First-principles data

rVV10 gives CrIrS (space group Cmcm, #63) a heat of formation of -0.34 eV/atom. PET-OMat-S (machine-learned potential) predicts that Sn3Ge5 (space group P-43m, #215) has a heat of formation of 0.04 eV/atom. r2SCAN gives InGa3AsBi3 (space group R3m, #160) a heat of formation of -0.07 eV/atom. r2SCAN gives Hg2MgZn3S6 (space group Cm) a heat of formation of -0.82 eV/atom. optPBE-vdW predicts that Ag2ScBO4 (space group I-4, #82) has a heat of formation of -1.96 eV/atom. r2SCAN gives ZnGa2PbN4 (space group Pmm2) a heat of formation of -0.07 eV/atom. HSE06 gives Au2AlGaS4 (space group I-4, #82) a heat of formation of -0.57 eV/atom. HSE06 gives Sn3TaC (space group Pm-3m, #221) a heat of formation of 1.34 eV/atom. HSE06 gives Cs2SN2 (space group R-3m, #166) a heat of formation of -0.60 eV/atom. PBEsol predicts that Co2PdPtNi8 (space group C2/m, #12) (remark: doubtful: it relaxed to a cell whose proportions differ from the given one's by over 8%) has a heat of formation of 0.01 eV/atom. r2SCAN predicts that Mg3Sc2Fe (space group P4/mmm, #123) has a heat of formation of -0.03 eV/atom. PET-OMAD-S (machine-learned potential) gives half-Heusler ScPdBi a heat of formation of -0.87 eV/atom. r2SCAN gives BaCaPCl (space group R3m, #160) a heat of formation of -1.90 eV/atom. PBEsol gives Cd3MgS3Te (space group P3m1, #156) a heat of formation of -0.73 eV/atom. vdW-DF-cx gives AgCd2AlSe4 (space group I-42m) (remark: doubtful: it includes the strain energy of another functional's geometry) a heat of formation of -0.54 eV/atom. HSE06 gives KCuSe (space group Cmcm, #63) a heat of formation of -0.83 eV/atom. HSE06 predicts that Cd4SnSSe4 (space group R3m) has a heat of formation of -0.57 eV/atom. BEEF-vdW predicts that La2Au (space group Immm, #71) has a heat of formation of -0.35 eV/atom. PBEsol predicts that NiCuGaAl (space group F-43m, #216) has a heat of formation of -0.34 eV/atom. LDA predicts that YAgSe2 (space group P-3m1, #164) has a heat of formation of -1.21 eV/atom. HSE06 gives Mg2ScWS3O3 (space group P1, #1) a heat of formation of -1.85 eV/atom. rev-vdW-DF2 gives Ru5Ge2Si3 (space group P4/mmm, #123) a heat of formation of -0.44 eV/atom. SevenNet-0+D3(BJ) (machine-learned potential) predicts that TiAs2O6Cl2 (space group P-3) has a heat of formation of -1.59 eV/atom. PBEsol gives In2AlN2P (space group P3m1, #156) a heat of formation of -0.22 eV/atom.